According to DFT (r2SCAN), Ti3P-type Ta<sub>3</sub>Ge has a volume per atom of 17 Å³/atom. At the DFT (r2SCAN) level, BaTa(BF4)F6 [P2/c] shows a volume per atom of 16 Å³/atom.